Calculations on Mo6InSe4S4 in P1 with r2SCAN yield a formation energy per atom of -0.69 eV atom⁻¹.

With r2SCAN, we obtain for SnPd3Sc(110) in Cmcm a surface formation energy of 1.28 J m⁻².

Calculations on the (01-13) surface of Ho3SnSe2 in P-3m1 with r²SCAN+rVV10 yield a surface formation energy of 0.89 J m⁻².

Calculations on Gd5Y3O12 in C2/c with HSE06 yield a calculated bandgap energy of 5.32 eV.

Calculations on Zr4BN2 in Cmcm with r2SCAN yield a theoretical density of 6.72 g/cm^3, an energy relative to the most stable decomposition products of 56 meV atom⁻¹, an energy of cohesion of 6.85 eV atom⁻¹ and an electronic DOS g(EF) of 0.31 per eV per atom.

With the study of a defect (r²SCAN, against HSE06's band edges), we obtain for a hydrogen interstitial defect in SnCdAg2Te4 in I-42m a ΔHf of the defect at EF = E_VBM + Eg/2 in its most favorable growth limit of 1.44 eV.

Calculations on CuCd2GaSe4 in I-42m with the study of doping limits (r²SCAN, against HSE06's band edges) yield an n-type Fermi-level limit below EC of 0.05 eV and a p-type doping limit relative to the valence band maximum of 0.46 eV.

Calculations on Na12Co4C4O28P3Se in P1 with r²SCAN+U (remark: the magnetic order is undecided) yield a net magnetic moment μ of 0.10 μB per atom.

With r2SCAN, we obtain for SrRu4Sb12 in Im-3 an incompressibility of 101 GPa.

Calculations on a neutral Zn vacancy in ZnBeO2 in I-42d with r2SCAN yield a net moment change per monovacancy (ΔM_vac) of 2 Bohr magnetons.

Calculations on Hf4ScN5 in R-3m with r2SCAN yield a calculated bandgap energy of 0.00 eV.

With r2SCAN, we obtain for a dilute Cd solute in Y16Rh15Cd in Fm-3m (remark: with the Cd on Y) a dopant solution energy of -0.18 eV, a dopant solution energy at the solubility limit of 0.08 eV, a change in supercell volume induced by a single dopant atom of -9.0 Å^3 and a binding energy E_bind between a dopant atom and a vacancy of 0.14 eV.

With derived from HSE06, and from the study of doping limits (r²SCAN, against HSE06's band edges), we obtain for IrPS in P2_13 an energy difference between the n-type and p-type doping limits of 2.52 eV.

As measured, VN (Fm-3m) has a density of 6.1 g/cm³ (given as specific gravity). Calculations on WC-type VN in P-6m2 with PBEsol yield a theoretical density of 6.47 g/cm^3, an energy relative to the most stable decomposition products of -197 meV atom⁻¹ and an electronic DOS g(EF) of 0.14 per eV per atom.

Calculations on Pb8ZrTi15O48 in Cm with B3LYP yield a bandgap calculated with spin–orbit coupling (SOC) of 2.50 eV, a theoretical density of 6.01 g/cm^3 and an energy relative to the most stable decomposition products of 60 meV atom⁻¹.

Calculations on AlCu3Ti in Cmcm with r2SCAN yield a modulus of rigidity of 63 GPa and a Young modulus of 167 GPa.